crystal & system & functional & remark & ¹⁷O quadrupole coupling constant (C_Q) [MHz] \\
\hline
amorphous In-Zn oxide (In:Zn = 1:5) & O atom (bonded to 1 In and 3 Zn; 3.78 Å from the defect) at interstitial H (charge +1; as a hydroxyl; nearest metals Zn at 2.3 Å, Zn at 2.3 Å, Zn at 2.6 Å, Zn at 2.6 Å and Zn at 2.7 Å) & HSE06 on r2SCAN geometries & such values missed their lab check; a learned potential made the glass & 2.12 \\